DFT results

With r2SCAN meta-GGA, we obtain for the (311) facet of half-Heusler GeIrNb (remark: may be polar) a surface energy of 2.67 J/m².